Calculated properties

Within PBEsol, the (10-10) surface of Ti2TaC2N (P-3m1) (8.0 Å film) is found to have a WF of 4.10 eV.
Within PBEsol, Ca2 La1 Zn3 (No. 123) (remark: without LO-TO splitting) is found to have a highest Γ-point phonon frequency of 174 cm^-1.
Within r2SCAN, a neutral vacant As site in half-Heusler lithium zinc arsenide (48-atom supercell) (remark: doubtful) is found to have a cell spin magnetic moment of 0.333 μB and a maximum local spin moment of 0.018 μB.
Within HISS, the (100) surface of CoVO4 (Cmcm) (8.1 Å film) (remark: doubtful) is found to have a net magnetization of 0.22 μ_B/atom.
An Al dopant on a Ti site in tistarite (dititanium trioxide) (1 out of 16) was studied in r2SCAN, where its lattice parameter a equals 5.073 Å, its length of lattice vector c equals 13.74 Å, its average distance from the dopant site to its 6 nearest neighbors equals 1.939 Å and its relative variation of the volume per atom equals -1.036 %.
Within PBEsol, a Mn dopant on a Ni site (site 2 of 3) in Co10 Ir1 Ni3 (No. 156) (with 11.1% manganese) is found to have a DOS near EF (about ±0.4 eV) of 1.073 states/eV per atom, a spin polarisation near the Fermi level of -37.98 %, a cell spin magnetic moment of 54.2 μB and a maximum local spin moment of 2.123 μB.
Within r2SCAN, VCu5Al2 (Pmmm) is found to have a lattice parameter a of 4.124 Å, a lattice constant b of 4.124 Å and a length of lattice vector c of 5.931 Å.
Within r2SCAN, a thin film exposing the (100) face of Al1 Ca1 Pt1 (thickness: approx. 7 Å) is found to have a calculated band-gap energy of 0.00 eV.